TiNbN₂ (I4₁/amd, no. 141)
functional: LDA
density of states within about 0.2 eV of the Fermi energy: 0.469 states/eV per atom

(001)-oriented FeSi-type RhSn surface, film 5.1 angstroms in thickness
functional: optB88-vdW
density of states within about 0.2 eV of the Fermi energy: 0.555 states/eV per atom

HfGe2 (Cmcm), (001) surface, 7.5 Å film
functional: PBEsol
density of states within about 0.2 eV of the Fermi energy: 0.362 states/eV per atom

VSe₂ (P3̄m1, no. 164), atomically thin sheet, 4-layer-thick film
functional: r2SCAN
remark: not the ground state
density of states within about 0.2 eV of the Fermi energy: 0.421 states/eV per atom
spin polarization near the Fermi level: 42.39 %
max. atomic spin moment m_s: 1.098 μB

(110)-oriented ZrTiN₂ surface (P4/mmm, no. 123), film 6.7 angstroms in thickness
functional: PBE
density of states within about 0.2 eV of the Fermi energy: 0.441 states/eV per atom

(110)-oriented IrRhAl₂ surface (P4/mmm, no. 123), film 4.2 angstroms in thickness
functional: optB88-vdW
density of states within about 0.2 eV of the Fermi energy: 0.651 states/eV per atom

rock-salt ScBi (Fm-3m), (001) surface, 18.0 Å film
functional: PBE
density of states within about 0.2 eV of the Fermi energy: 0.195 states/eV per atom

Mn2FeSn (Ama2)
functional: PBE
density of states within about 0.2 eV of the Fermi energy: 0.904 states/eV per atom
spin polarization near the Fermi level: 19.25 %
max. atomic spin moment m_s: 1.939 μB

LuNi2B2C (I4/mmm), (100) surface, 6.9 Å film
functional: r2SCAN
density of states within about 0.2 eV of the Fermi energy: 0.467 states/eV per atom

(110)-oriented Mo surface (Im3̄m, no. 229), film 15.7 angstroms in thickness
functional: PBE
density of states within about 0.2 eV of the Fermi energy: 0.790 states/eV per atom

ScSb, (001) slab, around 12 Å in thickness
functional: PBE
density of states within about 0.2 eV of the Fermi energy: 0.179 states/eV per atom

(100)-oriented CrAs surface (Pnma, no. 62), film 11.2 angstroms in thickness
functional: LDA
remark: doubtful: the cells may differ in a second way, such as a distortion that only some of them made, so their differences needn't come from the stated change
density of states within about 0.2 eV of the Fermi energy: 0.950 states/eV per atom
spin polarization near the Fermi level: 18.44 %
max. atomic spin moment m_s: 2.737 μB

HfTiSe₂Te₂ (P2/m, no. 10), atomically thin sheet, 2-layer-thick film
functional: LDA
density of states within about 0.2 eV of the Fermi energy: 0.297 states/eV per atom

(112̄0)-oriented MoAs surface (P6₃/mmc, no. 194), film 8.3 angstroms in thickness
functional: PBEsol
density of states within about 0.2 eV of the Fermi energy: 0.665 states/eV per atom

ω-Ti
functional: PBE
density of states within about 0.2 eV of the Fermi energy: 0.980 states/eV per atom

(110)-oriented HfZrC₂ surface (P4/mmm, no. 123), film 4.6 angstroms in thickness
functional: PBE
remark: doubtful
density of states within about 0.2 eV of the Fermi energy: 0.068 states/eV per atom

(110)-oriented FeCu₃ surface (P4/mmm, no. 123), film 3.6 angstroms in thickness
functional: PBE
density of states within about 0.2 eV of the Fermi energy: 0.535 states/eV per atom
spin polarization near the Fermi level: -42.52 %
max. atomic spin moment m_s: 2.798 μB

SiO2, (100) film, about 13 Å thick, with Se for the outermost O
functional: PBE
remark: doubtful
density of states within about 0.2 eV of the Fermi energy: 0.059 states/eV per atom

InBi, (100) slab, approx. thickness 10 Å, P instead of the outermost Bi
functional: PBEsol+D3(BJ)
remark: doubtful
density of states within about 0.2 eV of the Fermi energy: 0.285 states/eV per atom

TiTaGe2Si2 (F222)
functional: vdW-DF
density of states within about 0.2 eV of the Fermi energy: 0.277 states/eV per atom

Zr₂CSe (R3̄m, no. 166)
functional: PBE
density of states within about 0.2 eV of the Fermi energy: 0.296 states/eV per atom
mean Fermi velocity ⟨v_F⟩: 3.622 10⁵ m/s

(010)-oriented Pt₃NiSi₄ surface (P2₁/m, no. 11), film 8.8 angstroms in thickness
functional: r2SCAN+rVV10
density of states within about 0.2 eV of the Fermi energy: 0.337 states/eV per atom

(001)-oriented MoP₄ surface (C2/c, no. 15), film 10.8 angstroms in thickness
functional: PBE
density of states within about 0.2 eV of the Fermi energy: 0.301 states/eV per atom

PtPdGeSi (P21/m), (001) surface, 12.2 Å film
functional: PBEsol
density of states within about 0.2 eV of the Fermi energy: 0.329 states/eV per atom